DFT results

- La3Bi5O8I4Cl4 (Pmm2): r²SCAN+rVV10 energy of formation -2.06 eV per atom
- MgHg10TcSe4S8 (P1), (100)-oriented surface: r²SCAN+rVV10 surface energy 0.37 J/m²
- Ge5Se6 (C2/m): r²SCAN+rVV10 elongation of the equilibrium shape 1.01, flatness of the equilibrium shape 1.05, share of the equilibrium shape on its main form of face 15 %, mean surface energy of the equilibrium shape 0.32 J/m², formation energy of a 5 nm particle -0.114 eV per atom, sphericity of the equilibrium shape 0.95
- SrPoO3 (Pna21): r2SCAN meta-GGA net moment 0.00 μB per atom
- Sr2Bi2O4Se (I4/mmm), (001)-oriented surface: r²SCAN+rVV10 surface energy 0.22 J/m²
- Rh5HgSn6 (P4/mmm): r2SCAN meta-GGA energy of formation -0.24 eV per atom
- Li3Mn2SiTe6 (C2): r2SCAN meta-GGA energy of formation -0.61 eV per atom
- Ca2Pb2YInTe6 (C2/m), interstitial H: r²SCAN, against HSE06's band edges defect's donor level, below the conduction-band bottom 1.24 eV, defect's acceptor level, above the valence-band top 0.04 eV, defect's deepest level, from the nearer band edge 0.04 eV, formation energy of interstitial H⁺ at the valence-band top, from H2 gas 1.71 eV
- Zr3Ni2Si3 (Pnma), (301)-oriented surface, no spin: r2SCAN meta-GGA surface energy 1.72 J/m²
- Ti2Pd5 (C2/c), (31-2)-oriented surface: r2SCAN meta-GGA work function 4.37 eV
- BaSr3Be4F16 (P1): r2SCAN meta-GGA volume 13.2 Å³ per atom
- NaTa3N4 (P-3m1): r2SCAN meta-GGA density 11.55 g/cm³, cohesive energy 6.57 eV/atom, states at Fermi level 0.039 per eV per atom
- PdSbAs (P213): r2SCAN meta-GGA energy of formation -0.33 eV per atom
- LuCo2Si2 (I4/mmm): r2SCAN meta-GGA shear modulus 111 GPa, Young's modulus 272 GPa
- Cs2HfTe3 (Cmcm), (310)-oriented surface: r²SCAN+rVV10 surface energy 0.29 J/m²
- Li14Pt3Au2B10C10 (R-3m), (0001)-oriented surface: r²SCAN+D4 work function 6.25 eV